Calculated properties

Compound  Symmetry  Functional  Highest spin moment of any atom [μ_B]
BaLuV2O6  Cmmm  PBE+U  1.470